Calculations on KHSe in I4mm with vdW-DF2 yield a harmonic mean of the directional hole effective masses of 0.887 mₑ. Calculations on PdSiS3 in C2/m with TASK yield a harmonic mean of the directional hole effective masses of 1.596 mₑ. Calculations on BeHgCdTe3 in Imm2 with r2SCAN yield a harmonic mean of the directional hole effective masses of 0.198 mₑ. With AK13, we obtain for SrMg2Si2O7 in Imm2 (remark: doubtful) a harmonic mean of the directional hole effective masses of 3.871 mₑ. With LDA, we obtain for Au2AsPO8 in C2 (remark: doubtful) a harmonic mean of the directional hole effective masses of 2.716 mₑ. With PBEsol, we obtain for Ga3AlAsSbP2 in Pmm2 (remark: doubtful) a harmonic mean of the directional hole effective masses of 0.300 mₑ. With PBEsol, we obtain for Zn2BiSbO6 in R-3 a harmonic mean of the directional hole effective masses of 1.297 mₑ, a Voigt–Reuss–Hill shear modulus of 52.70 GPa, an E_Hill of 140.4 GPa, an elastic constant C11 of 251.4 GPa and an elastic constant C12 of 119.6 GPa. With rev-vdW-DF2, we obtain for BaSrSn2N4 in I-4 a harmonic mean of the directional hole effective masses of 1.101 mₑ. Calculations on Ba2OBrI in C2/m with r2SCAN (remark: doubtful) yield a harmonic mean of the directional hole effective masses of 6.017 mₑ. With TPSS, we obtain for CsCuCdSe2 in Cmme a harmonic mean of the directional hole effective masses of 1.139 mₑ. With LDA, we obtain for H5NCl2 in Imm2 a harmonic mean of the directional hole effective masses of 1.924 mₑ, a Voigt–Reuss–Hill shear modulus of 6.81 GPa, an E_Hill of 18.57 GPa and a Poisson's ratio (Voigt–Reuss–Hill average) of 0.362. With SOGGA, we obtain for AgSnP in R3m a harmonic mean of the directional hole effective masses of 0.292 mₑ, a Voigt–Reuss–Hill shear modulus of 16.61 GPa, an E_Hill of 45.05 GPa, an elastic constant C11 of 73.77 GPa and an elastic constant C12 of 21.20 GPa. Calculations on GaB2NP2 in P3m1 with PBEsol+D4+SOC yield a harmonic mean of the directional hole effective masses of 0.381 mₑ. Calculations on K2Rb2SeTe in R3m with AM05 (remark: doubtful) yield a harmonic mean of the directional hole effective masses of 2.642 mₑ. With PBEsol, we obtain for Mg2Hg2Se3S in Pm (remark: doubtful) a harmonic mean of the directional hole effective masses of 0.572 mₑ. Calculations on Au2CuPS4 in I-4 with r²SCAN+D3(BJ) yield a harmonic mean of the directional hole effective masses of 0.698 mₑ. Calculations on CuAuGa2S4 in I-4 with r2SCAN yield a harmonic mean of the directional hole effective masses of 0.435 mₑ. Calculations on Na5InO4 in C2/m with HSE06 (remark: doubtful) yield a harmonic mean of the directional hole effective masses of 1.723 mₑ. With BEEF-vdW, we obtain for InAl3P2Sb2 in Cm a harmonic mean of the directional hole effective masses of 0.193 mₑ. Calculations on Na4BaSb2 in R-3m with PBEsol yield a harmonic mean of the directional hole effective masses of 0.481 mₑ, a Voigt–Reuss–Hill shear modulus of 15.55 GPa, an E_Hill of 38.42 GPa, an elastic constant C11 of 53.23 GPa and an elastic constant C12 of 14.92 GPa. Calculations on Y4N2Br5Cl in Cm with r²SCAN+D3(BJ)-ATM yield a harmonic mean of the directional hole effective masses of 2.720 mₑ and an enthalpy of mixing ΔH_mix from the C2/m end members Y2NCl3 and Y2NBr3 of -4.047 meV atom⁻¹. Calculations on Cs3RbPd2H8 in P-4 with SOGGA (remark: doubtful) yield a harmonic mean of the directional hole effective masses of 8.286 mₑ. With LAK, we obtain for ZnAlSbTe in R3m a harmonic mean of the directional hole effective masses of 0.222 mₑ. Calculations on Cs2Ag2TiSe4 in C222 with r2SCAN yield a harmonic mean of the directional hole effective masses of 0.761 mₑ.